HSE run on cristobalite-like GeSe₂ (space group I4̄2d, no. 122), Ge-site Bi finished: minimum Bi–Se interatomic distance in charge state +1 = 2.64 Å, bismuth displacement from the lattice site in the +1 charge state = 0.43 Å, minimum Bi–Se interatomic distance in charge state 0 = 2.69 Å, bismuth displacement from the lattice site in the 0 charge state = 0.08 Å, minimum Bi–Se interatomic distance in charge state -1 = 2.71 Å, bismuth displacement from the lattice site in the -1 charge state = 0.55 Å
r²SCAN+rVV10 run on wurtzite CdSe, Se-site Bi finished: minimum Bi–Se interatomic distance in charge state +3 = 2.81 Å, bismuth displacement from the lattice site in the +3 charge state = 2.29 Å, minimum Bi–Cd interatomic distance in charge state +1 = 2.85 Å, bismuth displacement from the lattice site in the +1 charge state = 0.04 Å